According to HSE06, As replacing N (AsN) in Al3N4Y (space group Cm, #8) (ordered-alloy cell, site 2a, Al coordination number 4, mean interatomic distance to these Al atoms 2.02 Å) (remark: a lower state may be missing; the host's gap may be too narrow) has a transition level above valence band (+3/+2) of 0.44 eV, a transition level below conduction band (+3/+2) of 3.30 eV, a transition level above valence band (+2/0) of 0.84 eV and a transition level below conduction band (+2/0) of 2.90 eV.
At the transition-state theory on rev-vdW-DF2//r²SCAN+rVV10 level, MoCl5 adsorbed on a full inhibitor layer of 1,2-ethanedithiol (bound by ethanedithiol → C2H4* + 2 S* + H2; 2.0 per nm²) on clean W(110) surface (lateral cell area: 1.48 nm²) (remark: not checked against measurements; with estimated vibrations) shows a Arrhenius activation energy of molecular desorption (400 °C) of 1.05 eV, a log10 of the rate constant of molecular desorption in s⁻¹ (250 °C) of 8.6, a log10 of the rate constant of molecular desorption in s⁻¹ (400 °C) of 10.8 and a log10 of the rate constant of molecular desorption in s⁻¹ (550 °C) of 12.3.
According to PBEsol on HSE06 geometries, the vacancy-Ti pair (VSi–TiSi) in 4H-silicon carbide (4H, charge state -2, S = 1, Si(h) and Si(k) sites, approx. Cs symmetry) (remark: such values missed their lab check; not corrected for spin contamination; values under 150 MHz may be the supercell's) has a zero-field splitting D (spin-spin part only) of 1770 MHz and a size of the zero-field splitting E (spin-spin part only) of 32 MHz.
At the harmonic transition-state theory on RPBE//rev-vdW-DF2 level, the loss of one H atom from adsorbed C2H4 to the Ru(0001) surface, leaving CH2CH* and H* shows a log10 of the forward rate constant in s⁻¹ (200 °C) of 11.1, a log10 of the forward rate constant in s⁻¹ (300 °C) of 11.5, a log10 of the forward rate constant in s⁻¹ (400 °C) of 11.7, a log10 of the backward rate constant in s⁻¹ (300 °C, per site at unit coverages) of 8.0 and a log10 of the reaction probability per collision from the gas (300 °C) of -0.8.